{"formula": "near-interfacial V_O defect with one N atom added, a-SiO2 on a-InGaZnO4", "case": "a-SiO2 side of interface 1, d = 1.6 Å", "xc": "HISS", "remark": "one site in one model; the same calculation in HSE06 missed its lab check", "transition level above valence band of amorphous InGaZnO4 (+1/0) [eV]": 1.35, "transition level above valence band of amorphous InGaZnO4 (0/-1) [eV]": 2.47}
{"formula": "o-Hf0.5Zr0.5O2 (Pca2₁, polar)", "case": "coherently strained (001) film, -3% biaxial, disorder represented by one Hf16Zr16O64 quasirandom cell, single ferroelectric domain, 1-axis long, 3-axis parallel to the fluorite-referenced polarization", "xc": "LDA", "remark": "not checked against measurements", "elastic constant C44 [GPa]": 95, "elastic constant C55 [GPa]": 113, "elastic constant C66 [GPa]": 163}
{"formula": "N occupying the oxygen site in a-InGaZnO4", "case": "O site originally coordinated by Zn (1.91 Å) and three In (2.16, 2.16 and 2.29 Å)", "xc": "HISS", "remark": "a learned potential made the glass; not checked against measurements, and a related check on crystals missed; one site in one model", "reaction energy of filling the O vacancy (negative if favourable) (from ½N2, charge 0 when empty and -1 when filled, Fermi level at the conduction band minimum) [eV]": -0.39, "reaction energy of filling the O vacancy (negative if favourable) (from ½N2, charge +2 when empty and -1 when filled, Fermi level at the conduction band minimum) [eV]": -1.95}
{"formula": "SiO2(101) surface in the α-cristobalite phase with a silanol number of 4.9 OH/nm² (single silanols)", "case": "etch step (*O)2ZrF2 + HF(g) + H2O(g) → (*O)ZrF3···*OH + H2O(g) (HF adding across the Zr-O back bond, with H2O as the proton's relay; once the site has reacted with 1 HF; Zr in place of the reacting Si atom; the site also has a dative bond to *OH), computational cell spanning 1.63 nm² in the surface plane", "xc": "HSE06-D3(BJ)//r²SCAN+rVV10", "remark": "not checked against measurements; the product is barely a minimum", "reaction energy (from the separated reactants to the adsorbed products, before desorption) [eV]": -1.48, "desorption energy of the gaseous product [eV]": 0.84}
{"formula": "a 6-atom Ru cluster on θ-TaN(0001), with a full layer of NH in the places of the next N", "case": "lowest form found, unreacted with the surface", "xc": "RPBE", "remark": "the same calculation in r2SCAN+rVV10 missed its lab check; rests on an intact structure that is metastable against reacting with the surface; an idealized termination", "binding energy per atom against isolated adatoms (positive if bound) [eV]": 1.66, "energy per atom relative to the bulk metal [eV]": 2.51, "binding energy per atom against free atoms (positive if bound) [eV]": 3.47, "energy to split into adsorbed clusters of 4 and 2 atoms [eV]": 3.86, "energy to split into adsorbed clusters of 3 and 3 atoms [eV]": 4.28}
{"formula": "rs-AlN with 41.7 cation% Cr", "case": "cell and ions relaxed to zero stress, single Al28Cr20N48 SQS cell", "xc": "LDA", "remark": "the same calculation in r2SCAN+rVV10 missed its lab check; an electronic state is unsure; a structure has almost no gap, so the k-mesh may be too coarse; a structure wasn't relaxed in its final electronic state; sensitive to the k-mesh or electronic state", "energy relative to the wurtzite phase [meV per formula unit]": -210.6}
{"formula": "bare W(110) surface", "case": "C atom (bonded to 2 H, C and S) of intact adsorbed HexSH, adsorbed at an areal density of 0.88/nm²", "xc": "r²SCAN ΔSCF on r²SCAN+rVV10 geometries", "remark": "its lab check passed, but had no case like this; at best metastable, as a reacted form is lower", "core-level C 1s binding energy (from the Fermi level, calibrated to one measured line) [eV]": 285.00}
{"formula": "a single Ir adatom at a B step (with a triangular microfacet), with Mg in every second site of its edge, of Ir(111)", "xc": "r²SCAN+rVV10", "remark": "this method missed its lab check on barriers; the adatom is metastable, as it's lower once it enters or rearranges the surface; the added element's arrangement is assumed", "hopping barrier on the upper terrace [eV]": 0.430, "hopping barrier along the step's foot [eV]": 0.743, "barrier for descending the step by a hop, from its upper edge [eV]": 1.237, "Ehrlich-Schwoebel barrier by a hop (descent saddle less terrace saddle) [eV]": 0.520}
{"formula": "4-atom Ru cluster on clean W2N(001) in the tetragonal β-Mo2N structure type", "case": "lowest-energy structure found, unreacted with the surface", "xc": "PBEsol", "remark": "the same calculation in r2SCAN+rVV10 missed its lab check; rests on an intact structure that is metastable against reacting with the surface; the surface is metastable, as it has a lower form", "binding energy per atom against isolated adatoms (positive if bound) [eV]": 0.21, "energy to detach one atom as an isolated adatom [eV]": 0.52, "energy per atom relative to the bulk metal [eV]": 0.95, "binding energy per atom against free atoms (positive if bound) [eV]": 6.82, "energy to split into adsorbed clusters of 2 and 2 atoms [eV]": 1.40}
{"formula": "hafnium oxide", "sg": "#14", "case": "monoclinic baddeleyite, a < b < c, β = 100°, under uniaxial compressive stress along [100]", "xc": "PBEsol", "true compressive stress (at 12% compressive strain) [GPa]": 15.5, "true compressive stress (at 13% compressive strain) [GPa]": 15.3, "true compressive stress (at 14% compressive strain) [GPa]": 14.7}
{"formula": "gas-phase dissociative ionization e⁻ + ZrCl3(Me-amd) → ZrCl3⁺ + Me-amd + 2 e⁻", "case": "Me-amd: N,N'-dimethylacetamidinato", "xc": "PBE0-D3(BJ)//ωB97X-D3(BJ)", "remark": "not checked against measurements", "thermochemical threshold energy at 0 K [eV]": 12.45}
{"formula": "clean NiSi(010) surface (indexed in Pnma with b as the shortest axis)", "case": "surface Ni atom (bonded to 3 Si, and to O of the adsorbate; level with the adsorbate-free surface's top heavy atom; one of 2 alike) beside reacted O3 (split into O (on Si) and 2 × O (on Ni and Si)), adsorbed at an areal density of 0.89/nm²", "xc": "r²SCAN ΔSCF on r²SCAN+rVV10 geometries", "remark": "its lab check passed, but had no case like this; the thin slab distorts; the surface is metastable, as it has a lower form; other products may be lower", "core-level Ni 2p3/2 binding-energy shift (relative to the substrate's own line) [eV]": -1.22, "initial-state part of the Ni 2p3/2 shift (relative to the substrate's own line) [eV]": -1.03, "final-state (screening) part of the Ni 2p3/2 shift (relative to the substrate's own line) [eV]": -0.19}
{"formula": "gas-phase reaction PEt3 + NH3 → PEt2(NH2) + C2H6", "xc": "transition-state theory on ωB97M(2)//PBE0-D3(BJ)", "remark": "not checked against measurements; the barrier from the reactants' complex may be much higher", "log10 of the rate per molecule in s⁻¹ under 100 Pa of the co-reactant (200 °C)": -30.1, "log10 of the rate per molecule in s⁻¹ under 100 Pa of the co-reactant (300 °C)": -24.4, "log10 of the rate per molecule in s⁻¹ under 100 Pa of the co-reactant (400 °C)": -20.3}
{"formula": "SiH3(NiPr2) on mono-H-terminated Si(100)-(2×1), both dimer atoms carrying one H each", "case": "adsorbed without dissociation, 0.85/nm²", "xc": "r²SCAN+rVV10", "shortest nonbonded distance from adsorbate Si to surface H [Å]": 2.69}
{"formula": "indium gallium oxide (amorphous, 2 In per 1 Ga)", "case": "In atom (neighbours O at 2.11, 2.19, 2.21, 2.23, 2.25, 2.28 and 2.51 Å; nearest metal Ga at 3.02 Å; 3.18 Å from the defect) at interstitial H (charge 0; as H on metal; nearest metals In at 2.1 Å, Ga at 2.7 Å, In at 2.8 Å, In at 3.2 Å and Ga at 3.2 Å)", "xc": "LAK on r²SCAN geometries", "remark": "a learned potential made the glass; the structure isn't a minimum in HSE06; the isotropic part lacks core polarization; this form is never the stable one in HSE06", "isotropic ¹¹⁵In hyperfine coupling [MHz]": -38.6, "principal ¹¹⁵In hyperfine value (smallest in size) [MHz]": -37.6, "principal ¹¹⁵In hyperfine value (middle in size) [MHz]": -38.4, "principal ¹¹⁵In hyperfine value (largest in size) [MHz]": -39.8}
{"formula": "NiH", "sg": "Fm-3m", "case": "r2SCAN structure", "xc": "LAK + Boltzmann transport with a constant mean free path", "remark": "not checked against measurements", "transverse orbital magnetoresistance Δρ/ρ (averaged over three axes, with field times mean free path at 100 T nm) [%]": 0.050, "transverse orbital magnetoresistance Δρ/ρ (averaged over three axes, with field times mean free path at 1000 T nm) [%]": 3.3, "longitudinal orbital magnetoresistance Δρ/ρ (averaged over three axes, with field times mean free path at 100 T nm) [%]": 0.085, "longitudinal orbital magnetoresistance Δρ/ρ (averaged over three axes, with field times mean free path at 1000 T nm) [%]": 7.5}
{"formula": "wurtzite ZnO", "sg": "P63mc", "case": "Ga on Zn's site next to a vacancy of Zn, charge +1, spin 1, about Cs symmetry, nucleus: O with 3 Zn at 2.00 to 2.01 Å, with the most spin, mean of 2 alike", "xc": "HSE06", "principal ¹⁷O hyperfine value (smallest in size) [MHz]": 35.9, "principal ¹⁷O hyperfine value (middle in size) [MHz]": 36.1, "principal ¹⁷O hyperfine value (largest in size) [MHz]": -153, "core-polarization part of the isotropic ¹⁷O hyperfine coupling [MHz]": 54.5}
{"formula": "the aqueous equilibrium [MnCl(H2O)5]²⁺ + Cl⁻ ⇌ [MnCl2(H2O)4]⁺ + H2O", "xc": "r²SCAN-D4/SMD//B3LYP-D4 with 12 explicit outer waters", "remark": "the same calculation in ωB97M-V/SMD missed its lab check; the method's mean absolute error on like measurements is 1.9 log units", "log10 of the binding constant at 25 °C": -1.6}
{"formula": "β-gallium oxide", "case": "gallium-site antimony (Sb_Ga), octahedral Ga site, +2 charge state, free-carrier scattering neglected, defect concentration 1×10²⁰ cm⁻³", "xc": "r²SCAN + T-matrix and Boltzmann transport", "remark": "this method missed its lab check on dopants that give free carriers; the defect's scattering is probably a little low; the longest shear waves are probably too slow", "mean phonon-defect scattering rate (1 THz) [ns⁻¹]": 0.17}
{"formula": "a 2-atom W cluster on bare InP(110)", "case": "lowest form found, including any reaction with the surface", "xc": "HSE06+D3(BJ)//r²SCAN+rVV10", "remark": "the same calculation in r2SCAN+rVV10 missed its lab check; an atom lies within the surface; it reacts with the surface, and a lower structure may well be missing", "binding energy per atom against isolated adatoms (positive if bound) [eV]": 0.43, "binding energy per atom against free atoms (positive if bound) [eV]": 5.44}
{"formula": "indium gallium oxide (amorphous, 1 In per 5 Ga)", "case": "H atom (neighbours Ga at 1.64 Å (which has 3 O), Ga at 2.03 Å (4 O); nearest O at 2.50 and 2.62 Å) at an O vacancy holding two H (charge +2; as one H on metal and a hydroxyl; the missing O was bonded to 1 In and 3 Ga; nearest metals Ga at 1.9 Å, Ga at 2.2 Å, Ga at 2.3 Å, In at 2.5 Å and Ga at 3.6 Å)", "xc": "r²SCAN", "remark": "such values missed their lab check, which had only other elements; a learned potential made the glass", "quadrupole coupling C_Q of ²H [MHz]": 0.069, "field-gradient asymmetry η": 0.13}
{"formula": "cobalt monosilicide", "sg": "#198", "case": "hydrogen interstitial defect (H_i)", "xc": "r²SCAN", "remark": "not checked against measurements", "formation energy relative to that of H's most stable site (extreme Co-rich limit, where a native defect costs no energy) [eV]": 0.35, "formation energy relative to that of H's most stable site (extreme Si-rich limit, where a native defect costs no energy) [eV]": 0.29, "formation energy relative to that of H's most stable site (chemical potentials midway between their two extremes) [eV]": 0.00}
{"formula": "OH-covered bixbyite In2O3(111), bridging OH site density 3.4 per nm²", "case": "reaction O-H* + ZnCl2 → O-ZnCl* + HCl (first ligand exchange), cell cross-section 1.78 nm² parallel to the surface", "xc": "HSE06-D3(BJ)//r²SCAN+rVV10", "remark": "not checked against measurements", "adsorption energy before reaction (negative if bound) [eV]": -2.59, "reaction energy (from the separated reactants to the separated products) [eV]": -0.16, "reaction energy (from the separated reactants to the adsorbed products, before desorption) [eV]": -0.39, "desorption energy of the gaseous product [eV]": 0.23}
{"formula": "the gas-phase reaction Si(NHtBu)(NMe2)3 → Si(NMe2)3 + NHtBu", "xc": "a collision-limit estimate on r²SCAN-D4//PBE0-D3(BJ)", "remark": "not checked against measurements", "log10 of an upper bound on the high-pressure rate constant in s⁻¹ (200 °C)": -22.5, "log10 of an upper bound on the high-pressure rate constant in s⁻¹ (300 °C)": -14.8, "log10 of an upper bound on the high-pressure rate constant in s⁻¹ (400 °C)": -9.5}
{"formula": "4H-silicon carbide", "case": "silicon-site bismuth (Bi_Si), 4H polytype, Si(h) site, q = +1, no phonon-carrier scattering, defect concentration 1×10²⁰ cm⁻³, directionally averaged", "xc": "r²SCAN + T-matrix and Boltzmann transport", "remark": "this method missed its lab check on dopants that give free carriers; the defect's scattering is probably a little low", "lattice thermal conductivity at 200 K [W/(m K)]": 178, "lattice thermal conductivity at 400 K [W/(m K)]": 109, "lattice thermal conductivity at 600 K [W/(m K)]": 80.2}
{"formula": "gas-phase electron-impact dissociative ionization CF3CO + e⁻ → F⁺ + CF2CO + 2e⁻", "case": "parent molecule: trifluoroacetyl radical", "xc": "r²SCAN-D4//ωB97X-D3(BJ)", "remark": "not checked against measurements", "thermochemical threshold energy at 0 K [eV]": 21.45}
{"formula": "amorphous-phase GeS2", "case": "reaction S-S + HF → S-F + H-S of one molecule with one S-S bond, at one 2.06 Å bond picked for a low transition state, with the attacked S bonded to 2 S, and the leaving S to 1 S and 1 Ge at an angle of 96° to the bond", "xc": "transition-state theory on r²SCAN+rVV10", "remark": "not checked against measurements; a learned potential made the glass; other bonds change too; may be several orders of magnitude too high; no tunnelling or back reaction", "log10 of the rate constant in s⁻¹ (once the molecule is beside the bond, 25 °C)": -24.3, "log10 of the rate per bond in s⁻¹ (in equilibrium with the gas at 1 bar, 25 °C)": -25.0}
{"formula": "WSi2 (C11b), (1 1 12)[1-10] symmetric tilt grain boundary", "xc": "r²SCAN", "radius of the largest interstitial hole, to the nearest nucleus [Å]": 2.07}
{"formula": "single S adatom on a freestanding 1T-HfS2 monolayer", "xc": "r²SCAN+rVV10", "remark": "such values missed their lab check", "transition level above valence band (+2/0) [eV]": -0.15, "transition level below conduction band (+2/0) [eV]": 1.78, "transition level relative to the vacuum level (+2/0) [eV]": -6.86, "transition level above valence band (0/-2) [eV]": 1.76, "transition level below conduction band (0/-2) [eV]": -0.13, "transition level relative to the vacuum level (0/-2) [eV]": -4.95}
{"formula": "monoclinic P21/c ZrO2 co-doped with Lu (12.5%) and Nb (12.5%) on the cation sublattice", "case": "cell and ions relaxed to zero stress, single Zr24Lu4Nb4O64 SQS cell", "xc": "r²SCAN+rVV10", "remark": "not checked against measurements", "Hill bulk modulus [GPa]": 154, "Hill shear modulus [GPa]": 89}
{"formula": "amorphous oxide with a metal composition of In:Ga:Zn = 2:1:1", "case": "H atom (neighbours Ga at 1.57 Å (which has 3 O); nearest O at 2.59 and 2.72 Å) at interstitial H (charge -1; as H on metal; nearest metals Ga at 1.6 Å, Zn at 2.4 Å, In at 2.7 Å, In at 3.3 Å and In at 3.3 Å)", "xc": "LAK on r²SCAN geometries", "remark": "such values missed their lab check, which had only other elements; a learned potential made the glass; usually not the lowest form at this charge", "quadrupole coupling C_Q of ²H [MHz]": 0.077, "field-gradient asymmetry η": 0.08}
{"formula": "polar orthorhombic (Pca21) HfO2 with Ti on 6.25% of the cation sites", "case": "(111) film at +2% biaxial strain, one quasi-random Hf30Ti2O64 cell, single domain, axis 1 the long one and 3 along the polarization as counted from fluorite", "xc": "PBEsol", "remark": "not checked against measurements", "elastic constant C11 [GPa]": 245, "elastic constant C22 [GPa]": 359, "elastic constant C33 [GPa]": 362, "elastic constant C23 [GPa]": 104, "elastic constant C13 [GPa]": 57, "elastic constant C12 [GPa]": 80}